Calculated properties

compound	system	functional	remark	ZPE(TS) − ZPE(initial state), H isotope [eV]	ΔE_ZPE‡ (forward, D) [eV]	zero-point vibrational energy correction to the reverse activation barrier, ordinary hydrogen (¹H) [eV]	ZPE correction to the reverse activation energy (D) [eV]	ΔZPE of reaction for H [eV]	ΔZPE of reaction for D [eV]
SiO2 on Si0.75Ge0.25(001) strained to Si	Si dangling bond (backed by two Si and one Ge, a model of the Pb1 centre) near the interface, 1.0 Å into the Si0.75Ge0.25 from interface 1, total charge -1, reaction: Si-H + H in a bond of the channel → bare Si + H2	r2SCAN	one path at one site in one model; the bonds that change differ from those named; the reactants have a lower arrangement; the products have a lower arrangement; only H's modes are counted; the same calculation in HSE06 missed its lab check	-0.134	-0.094	-0.064	-0.045	-0.069	-0.049